DFT results

We ran r2SCAN molecular dynamics on the recoil ejection of Cl from the surface of initially clean Al(110) with 1.1 Cl atoms added per nm² (PKA: outermost Cl with 1 Cl–Al bond to the surface, E_PKA = 4.867 eV, direction: outward normal, cell: 0.90 nm², temperature: 0 K, one trajectory) (remark: the fragment may still share charge with the slab where its flight was stopped) and found that its greatest force pulling the Cl back is 2.09 eV/Å, its rise of the Cl at the greatest force is 0.51 Å, its angle of its flight from the normal (as the Cl comes clear) is 0 degrees, its kinetic energy of its lateral motion (as the Cl comes clear) is 0.00 eV, its kinetic energy of the slab (as the Cl comes clear) is 0.07 eV and its largest displacement in the slab (as the Cl comes clear) is 0.95 Å.